{"compound": "TiTaSi", "space_group": "I4/mmm, #139", "method": "GAM", "volume [Å³/atom]": 16}
{"compound": "AgS2TaO7", "space_group": "Cmcm, #63", "system": "(100) biaxial strain, ε = +0.8%", "method": "HSE06+D3(BJ)", "theoretical smallest direct gap [eV]": 3.623}